Q: What does r²SCAN give for an O atom (bonded to 1 In and 2 Ga; 2.91 Å from the defect) at an O vacancy holding one H (charge +1; as H on metal; the missing O was bonded to 1 Ga and 2 Zn; nearest metals Ga at 1.9 Å, Zn at 2.1 Å, Zn at 2.2 Å, Zn at 3.0 Å and Ga at 3.0 Å) in a-InGaZnO4 (low density, 5.24 g/cc) (remark: such values missed their lab check; a learned potential made the glass; includes a lasting rearrangement of the glass)?
A: The ¹⁷O quadrupolar coupling constant C_Q is 5.89 MHz and the asymmetry η_Q of the quadrupole coupling tensor is 0.26.